Computed values

ordered Na0.75Li0.25Cl (Imm2)
functional: r2SCAN
average bond length from Na to its 5 closest atoms: 2.721 angstrom